Relaxed structures from a DFT study of Ru substituting for Al at the Σ5 (310)[001] symmetric tilt grain boundary in θ-CuAl2

They can include metastable forms and reference structures, such as a clean host or a free molecule. Learned potentials proposed many of the starting structures, and made any amorphous part.

A bicrystal and its third vector (Al111Cu56Ru), relaxed in r2SCAN:
168
Lattice="9.5995 0 0 -2.3999 9.4891 0 0 -0.0001 26.6812" pbc="T T T"
Cu 1.181 1.056 0.001
Cu 3.587 1.053 0.001
Cu 5.98 1.057 0.001
Cu 8.388 1.058 0.001
Al -0.015 3.389 0.001
Al 4.787 3.392 0.001
Al 2.386 5.229 0.001
Al 7.182 5.216 0.001
Al -0.018 6.382 0.001
Al 4.789 6.39 0.001
Al 2.388 8.303 0.001
Al 7.179 8.304 0.001
Al -0.016 8.8 1.516
Al 4.783 8.806 1.517
Al 2.386 2.55 1.642
Al 7.183 2.55 1.646
Cu -1.187 4.742 1.988
Cu 1.16 4.741 1.988
Cu 3.611 4.74 1.986
Cu 5.959 4.74 1.992
Al 4.784 0.725 2.248
Al -0.017 0.728 2.251
Al 2.386 6.944 2.271
Al 7.184 6.943 2.269
Al -0.015 3.115 3.518
Al 4.788 3.112 3.516
Al -0.013 6.296 3.623
Al 4.785 6.294 3.624
Cu -1.21 8.554 3.788
Cu 1.181 8.555 3.789
Cu 3.589 8.554 3.79
Cu 5.981 8.556 3.793
Al 2.386 1.297 4.078
Al 7.187 1.297 4.081
Al 2.389 4.5 4.219
Al 7.186 4.496 4.219
Al 2.388 6.934 5.388
Al 7.187 6.928 5.387
Al -0.011 0.59 5.466
Al 4.785 0.591 5.463
Cu 1.19 2.83 5.735
Cu 3.588 2.827 5.727
Cu 5.992 2.825 5.735
Cu 8.386 2.828 5.737
Al -0.007 5.073 6.011
Al 4.796 5.073 6.008
Al -0.013 8.28 6.054
Al 4.791 8.288 6.056
Al 2.377 1.183 7.279
Al 7.18 1.186 7.298
Al 2.397 4.41 7.342
Al 7.189 4.4 7.361
Cu -1.208 6.647 7.624
Cu 5.992 6.649 7.626
Cu 1.192 6.652 7.637
Cu 3.592 6.658 7.623
Al 2.383 8.892 7.877
Al 7.185 8.89 7.877
Al -0.017 2.538 7.97
Al 4.782 2.548 7.967
Al -0.01 4.976 9.139
Al 4.786 4.98 9.143
Al -0.014 8.184 9.271
Al 4.785 8.195 9.255
Cu 3.563 0.922 9.521
Cu 1.176 0.905 9.559
Cu 5.978 0.924 9.552
Cu 8.367 0.926 9.564
Al 2.398 3.172 9.707
Al 7.148 3.162 9.753
Al 7.176 6.335 9.851
Al 2.395 6.418 9.873
Al 4.74 2.45 11.138
Al -0.004 2.506 11.085
Al 7.122 8.733 11.092
Al 2.328 8.861 11.171
Cu 1.221 4.696 11.343
Cu 3.568 4.745 11.34
Cu 5.989 4.702 11.394
Cu 8.345 4.691 11.364
Al -0.075 6.877 11.679
Al 4.737 6.923 11.675
Al 2.321 0.59 11.831
Al 7.079 0.677 11.868
Al -0.137 1.126 13.341
Ru 4.266 1.292 13.341
Al 2.336 3.017 13.341
Al 7.207 3.096 13.341
Al 4.733 4 13.341
Al 0.002 4.277 13.341
Al 2.4 6.003 13.342
Al 7.113 6.051 13.342
Cu 1.108 8.257 13.341
Cu -1.304 8.366 13.342
Cu 3.499 8.4 13.342
Cu 5.905 8.381 13.342
Al 7.079 0.676 14.815
Al 2.321 0.589 14.852
Al -0.074 6.876 15.004
Al 4.737 6.923 15.008
Cu 1.221 4.695 15.34
Cu 3.568 4.745 15.343
Cu 5.989 4.702 15.289
Cu 8.345 4.691 15.319
Al 4.74 2.449 15.545
Al 2.328 8.86 15.513
Al -0.003 2.506 15.598
Al 7.122 8.733 15.591
Al 7.176 6.335 16.832
Al 2.395 6.418 16.809
Al 7.148 3.162 16.93
Al 2.399 3.172 16.976
Cu 1.176 0.905 17.124
Cu 5.978 0.924 17.131
Cu 8.367 0.926 17.119
Cu 3.563 0.922 17.162
Al -0.013 8.184 17.412
Al 4.785 8.195 17.428
Al -0.01 4.975 17.544
Al 4.786 4.979 17.54
Al -0.017 2.538 18.713
Al 4.782 2.548 18.716
Al 2.383 8.892 18.805
Al 7.185 8.89 18.806
Cu 1.192 6.652 19.046
Cu -1.208 6.647 19.059
Cu 5.992 6.649 19.057
Cu 3.592 6.658 19.06
Al 2.397 4.41 19.34
Al 7.189 4.399 19.322
Al 2.377 1.183 19.403
Al 7.18 1.186 19.385
Al -0.013 8.279 20.629
Al 4.791 8.288 20.627
Al -0.007 5.073 20.672
Al 4.796 5.073 20.675
Cu 1.19 2.829 20.948
Cu 5.992 2.825 20.948
Cu 8.386 2.828 20.946
Cu 3.588 2.827 20.956
Al -0.011 0.59 21.217
Al 4.785 0.591 21.22
Al 2.388 6.934 21.295
Al 7.187 6.928 21.296
Al 2.389 4.5 22.464
Al 7.186 4.496 22.464
Al 2.386 1.297 22.604
Al 7.187 1.297 22.602
Cu -1.21 8.553 22.895
Cu 1.181 8.555 22.894
Cu 3.589 8.554 22.893
Cu 5.981 8.555 22.89
Al -0.013 6.296 23.059
Al 4.785 6.294 23.059
Al -0.015 3.114 23.164
Al 4.788 3.112 23.167
Al -0.016 0.728 24.432
Al 4.784 0.725 24.435
Al 2.386 6.943 24.412
Al 7.184 6.942 24.414
Cu -1.187 4.742 24.695
Cu 1.16 4.741 24.695
Cu 3.611 4.74 24.697
Cu 5.959 4.74 24.691
Al 2.386 2.55 25.04
Al 7.183 2.55 25.037
Al -0.016 8.8 25.167
Al 4.783 8.806 25.165

A bicrystal and its third vector (Al55Cu28Ru), relaxed in r2SCAN:
84
Lattice="4.7997 0 0 2.3999 9.4891 -0.0001 0.0003 -0.0004 26.589" pbc="T T T"
Cu 1.193 1.064 0.002
Cu 3.601 1.064 0.002
Al 4.799 3.4 0.002
Al 2.397 5.237 0.002
Al 4.797 6.397 0.002
Al 2.399 8.311 0.002
Al 4.799 8.809 1.511
Al 2.395 2.562 1.64
Cu 3.624 4.75 1.987
Cu 5.972 4.753 1.987
Al 4.798 0.741 2.249
Al 2.402 6.952 2.271
Al 4.805 3.127 3.512
Al 4.8 6.309 3.616
Cu 3.607 8.567 3.783
Cu 6 8.566 3.785
Al 2.407 1.305 4.07
Al 2.404 4.518 4.213
Al 2.407 6.946 5.384
Al 4.809 0.609 5.452
Cu 1.213 2.844 5.724
Cu 3.607 2.846 5.724
Al 4.814 5.091 6.005
Al 4.807 8.294 6.046
Al 2.39 1.192 7.262
Al 2.415 4.427 7.339
Cu 3.608 6.669 7.624
Cu 6.012 6.667 7.63
Al 2.402 8.903 7.86
Al 4.8 2.554 7.953
Al 4.802 4.988 9.127
Al 4.806 8.218 9.239
Cu 1.193 0.928 9.537
Cu 3.575 0.938 9.503
Al 2.381 3.169 9.698
Al 2.39 6.401 9.876
Al 4.764 2.445 11.106
Al 2.319 8.853 11.134
Cu 1.21 4.671 11.339
Cu 3.566 4.71 11.323
Al 4.727 6.871 11.633
Al 2.296 0.588 11.844
Ru 4.328 1.257 13.296
Al 2.395 3.011 13.298
Al 4.783 3.997 13.296
Al 2.353 5.981 13.296
Cu 5.89 8.241 13.296
Cu 3.478 8.337 13.296
Al 2.296 0.588 14.749
Al 4.728 6.871 14.96
Cu 1.21 4.671 15.254
Cu 3.566 4.709 15.27
Al 4.764 2.444 15.486
Al 2.32 8.853 15.459
Al 2.39 6.401 16.717
Al 2.382 3.168 16.895
Cu 1.194 0.928 17.056
Cu 3.576 0.938 17.089
Al 4.806 8.218 17.354
Al 4.802 4.988 17.466
Al 4.801 2.554 18.64
Al 2.403 8.903 18.733
Cu 3.609 6.669 18.969
Cu 6.013 6.666 18.963
Al 2.391 1.191 19.33
Al 2.416 4.426 19.254
Al 4.808 8.293 20.547
Al 4.815 5.091 20.588
Cu 1.213 2.843 20.869
Cu 3.607 2.846 20.869
Al 4.81 0.609 21.141
Al 2.407 6.945 21.209
Al 2.405 4.517 22.38
Al 2.408 1.305 22.523
Cu 3.608 8.566 22.81
Cu 6 8.565 22.808
Al 4.801 6.308 22.977
Al 4.806 3.127 23.081
Al 4.798 0.74 24.344
Al 2.402 6.952 24.322
Cu 3.625 4.749 24.606
Cu 5.972 4.752 24.605
Al 2.396 2.561 24.953
Al 4.8 8.808 25.082
